the 8-formula-unit CaTiO₃ perovskite supercell with 1 Sn substituted for Ti (stress-free, space group P1, pseudocubic axes a ≤ b ≤ c) was studied in PBEsol on r²SCAN+rVV10 geometries (remark: not checked against measurements), where its mean Ca Born charge Z* parallel to a equals 2.41 e, its avg. Ca Born effective charge (BEC, bb component) equals 2.46 e, its average dynamical effective charge of calcium in the c direction equals 2.45 e, its mean Ti Born charge Z* parallel to a equals 6.72 e, its avg. Ti Born effective charge (BEC, bb component) equals 6.68 e and its average dynamical effective charge of titanium in the c direction equals 6.60 e. the reaction Ti(HN(CH3)2)Cp(NH)* → TiCp(NH)* + HN(CH3)2* on N/Ti-terminated TiN(100) was studied in r²SCAN+rVV10//rev-vdW-DF2 (remark: this method puts whole depositions too far uphill), where its energy change of the surface reaction, each species adsorbed on its own equals -0.31 eV. Within HSE06, P on O's site in α-Ga2O3 (R-3c) is found to have a closest phosphorus–oxygen distance, charge state +7 of 1.52 Å, a displacement of P from the lattice site in charge state +7 of 2.23 Å, a closest phosphorus–oxygen distance, charge state +5 of 1.53 Å, a displacement of P from the lattice site in charge state +5 of 1.37 Å, a closest phosphorus–oxygen distance, charge state +4 of 1.60 Å and a displacement of P from the lattice site in charge state +4 of 1.37 Å. gaseous GaH3(NCMe)⁻ (doublet, anion of: (acetonitrile)trihydridogallium) was studied in ωB97X-D3(BJ), where its Ga partial atomic charge (Hirshfeld) equals 0.15 e, its Hirshfeld charge per terminal H on the central Ga atom equals -0.21 e, its Hirshfeld charge on the acetonitrile ligand equals -0.51 e, its Hirshfeld spin on Ga equals 0.06, its Hirshfeld spin on each terminal H bound directly to the central Ga equals 0.01 and its Hirshfeld spin population on the acetonitrile ligand equals 0.93. the gas-phase dissociation SiH(NHtBu)⁺ → SiH + NHtBu⁺ (rearranged) was studied in ωB97M-V//ωB97X-D3(BJ) (remark: not checked against measurements), where its E_diss at 0 K equals 1.32 eV. The reaction Hf* + TMEDA(g) → Hf(TMEDA)* (TMEDA = tetramethylethylenediamine) at a top Hf atom (originally bonded to already come out onto the surface, 6.3 Å from its site, and has 6 F) on fluorinated m-HfO₂(1̄11) with 18.3 F/nm² (in a rebuilt form of the surface, 1.31 nm² cell) was studied in rev-vdW-DF2//r²SCAN+rVV10 (remark: not checked against measurements; the surface has many rebuilt forms, and lower ones may exist; the surface is metastable, as it has a lower form), where its ΔE of ligand uptake equals -2.40 eV. The reaction MoO2Br2 → MoO2Br2* (between the inhibitors) at a full inhibitor layer of bis(dimethylamino)dimethylsilane (bound by SiMe2(NMe2)2 → SiC6H17N2* + ½ H2; 2.0 per nm²) on bare Mo(110) (1.54 nm² cell, gas at 10 Pa) was studied in transition-state theory on optB88-vdW//r²SCAN+rVV10 (remark: not checked against measurements; from a constrained structure, not a true saddle; the adsorbed precursor is ionized, so this holds only at about one per cell; the inhibitors move aside, over an unknown barrier; the top may be a constrained point on the way into the layer; with estimated vibrations), where its log₁₀ of the net reaction rate per surface site (s⁻¹) at 250 °C, side reactions ignored equals 4.1, its log₁₀ of the net reaction rate per surface site (s⁻¹) at 400 °C, side reactions ignored equals 4.1 and its log₁₀ of the net reaction rate per surface site (s⁻¹) at 550 °C, side reactions ignored equals 4.0. Within optB88-vdW//rev-vdW-DF2, an adlayer of SiH3 on Rh(211) (1.07 nm² cell) is found to have an adsorbate formation energy averaged over the layer, 2.8 nm⁻², with chemical potentials set by SiH₄(g) and H₂(g) of -2.54 eV.